* Sc2Pt4GaAl (Amm2, No. 38): DFT (r2SCAN) 4p-projected electron count per Ga site in the occupied bands 2.3, DOS-weighted average of E − EF over occupied Ga 4p states -3.81 eV, 3p-projected electron count per Al site in the occupied bands 2.2, DOS-weighted average of E − EF over occupied Al 3p states -3.89 eV
* Mg2CoIrGe2 (Ibam): DFT (r2SCAN) 3d-projected electron count per Co site in the occupied bands 8.1, DOS-weighted average of E − EF over occupied Co 3d states -1.84 eV, 5d-projected electron count per Ir site in the occupied bands 8.3, DOS-weighted average of E − EF over occupied Ir 5d states -3.49 eV, 4s-projected electron count per Ge site in the occupied bands 1.6, DOS-weighted average of E − EF over occupied Ge 4s states -9.41 eV
* Sc2Ti4Sn3N3 (C2/c, No. 15): DFT (r2SCAN) 5p-projected electron count per Sn site in the occupied bands 2.9, DOS-weighted average of E − EF over occupied Sn 5p states -3.61 eV, 2p-projected electron count per N site in the occupied bands 4.2, DOS-weighted average of E − EF over occupied N 2p states -5.29 eV
* SbSe2 (R-3m, No. 166): r2SCAN+rVV10 5s-projected electron count per Sb site in the occupied bands 1.8, DOS-weighted average of E − EF over occupied Sb 5s states -9.18 eV, 5p-projected electron count per Sb site in the occupied bands 2.5, 4p-projected electron count per Se site in the occupied bands 4.4, DOS-weighted average of E − EF over occupied Se 4p states -2.77 eV
* SrNi2TeO6 (R3): r2SCAN+U 3d-projected electron count per Ni site in the occupied bands 8.2, band center ε_3d − E_VBM of occupied Ni states -2.66 eV, 5s-projected electron count per Te site in the occupied bands 0.7, band center ε_5s − E_VBM of occupied Te states -9.54 eV, 5p-projected electron count per Te site in the occupied bands 1.3, band center ε_5p − E_VBM of occupied Te states -5.49 eV
* C4H18N2O9P2 (P-1, No. 2): r2SCAN+rVV10 2p-projected electron count per O site in the occupied bands 5.0, band center ε_2p − E_VBM of occupied O states -2.85 eV, 2p-projected electron count per N site in the occupied bands 3.9, band center ε_2p − E_VBM of occupied N states -6.39 eV
* YCo3P2 (C2/m, No. 12): DFT (r2SCAN) 4d-projected electron count per Y site in the occupied bands 2.4, DOS-weighted average of E − EF over occupied Y 4d states -3.44 eV, 3d-projected electron count per Co site in the occupied bands 8.0, DOS-weighted average of E − EF over occupied Co 3d states -2.01 eV, 3p-projected electron count per P site in the occupied bands 3.7, DOS-weighted average of E − EF over occupied P 3p states -5.06 eV
* Ni2RhZn (I4/mmm): DFT (r2SCAN) 3d-projected electron count per Ni site in the occupied bands 8.9, DOS-weighted average of E − EF over occupied Ni 3d states -1.93 eV, 4d-projected electron count per Rh site in the occupied bands 8.6, DOS-weighted average of E − EF over occupied Rh 4d states -2.78 eV, 3d-projected electron count per Zn site in the occupied bands 10, DOS-weighted average of E − EF over occupied Zn 3d states -7.33 eV
* Rb3SnCl6 (P21/c, No. 14): r2SCAN+rVV10 4p-projected electron count per Rb site in the occupied bands 6.0, band center ε_4p − E_VBM of occupied Rb states -10.66 eV, 5s-projected electron count per Sn site in the occupied bands 1.5, band center ε_5s − E_VBM of occupied Sn states -6.12 eV, 5p-projected electron count per Sn site in the occupied bands 1.6, 3p-projected electron count per Cl site in the occupied bands 5.6
* HfOsAs (P-62m, No. 189): DFT (r2SCAN) 5d-projected electron count per Hf site in the occupied bands 3.2, DOS-weighted average of E − EF over occupied Hf 5d states -3.39 eV, 5d-projected electron count per Os site in the occupied bands 7.1, DOS-weighted average of E − EF over occupied Os 5d states -3.05 eV, 4s-projected electron count per As site in the occupied bands 1.4, DOS-weighted average of E − EF over occupied As 4s states -13.26 eV
* La2Ru2Al (Immm): DFT (r2SCAN) 3p-projected electron count per Al site in the occupied bands 1.8, DOS-weighted average of E − EF over occupied Al 3p states -2.71 eV
* TiTaC (P3m1, No. 156): DFT (r2SCAN) 3d-projected electron count per Ti site in the occupied bands 2.8, DOS-weighted average of E − EF over occupied Ti 3d states -2.02 eV, 5d-projected electron count per Ta site in the occupied bands 3.9, DOS-weighted average of E − EF over occupied Ta 5d states -2.64 eV, 2p-projected electron count per C site in the occupied bands 3.3, DOS-weighted average of E − EF over occupied C 2p states -3.97 eV